Calculated properties

intermetallic Sc2CoZn in P4/mmm; DFT (r2SCAN); bulk modulus 88 GPa
Sc2BiSe in P63/mmc; DFT (r2SCAN); bulk modulus 73 GPa
Zr3ON in C2/m; DFT (r2SCAN); bulk modulus 185 GPa
GaBi in P4/nmm; r2SCAN+rVV10; bulk modulus 32 GPa
Bf-TiB; DFT (r2SCAN); bulk modulus 216 GPa
CaY3 in P63/mmc; DFT (r2SCAN); bulk modulus 34 GPa
zirconium silicide (Zr3Si) in P4_2/n; DFT (r2SCAN); bulk modulus 117 GPa
BaCuAs2O7 in P2_1/c; DFT (r2SCAN); bulk modulus 56 GPa
scandium indium telluride (ScInTe3) in Cmc2_1; DFT (r2SCAN); bulk modulus 19 GPa
SrNiSn4 in Cmcm; r2SCAN+rVV10; bulk modulus 61 GPa
pyrochlore Bi2Pt2O7; DFT (r2SCAN); bulk modulus 199 GPa
Tl3InS2 in C2/m; r2SCAN+rVV10; bulk modulus 21 GPa
scandium telluride (Sc2Te) in Pnma; r2SCAN+rVV10; bulk modulus 75 GPa
TiSn2 in Fddd; DFT (r2SCAN); bulk modulus 72 GPa
lithium hafnium selenide (LiHf4Se8) in R-3m; r2SCAN+rVV10; bulk modulus 40 GPa
RuIn3Al8Sb12 in P1; r2SCAN+rVV10; bulk modulus 55 GPa